First-principles data

PBE+D3(BJ) gives Zr2N2ClBr in #25 a frequency of the lowest Γ-point optical mode (negative values denote imaginary frequencies) of 55.71 1/cm.